First-principles data

Q: What does vdW-DF-cx give for GaHg2CuTeSe2S [#1] (remark: doubtful: it includes the strain energy of another functional's geometry)?
A: The formation energy referenced to the Cm phases of CuHg2GaTe3S and CuHg2GaSe3S is 7.226 meV atom⁻¹.

Q: What does vdW-DF-cx give for GaHg2CuTe2SeS [#1] (remark: doubtful: it includes the strain energy of another functional's geometry)?
A: The formation energy referenced to the Cm phases of CuHg2GaTe3S and CuHg2GaSe3S is 0.232 meV atom⁻¹.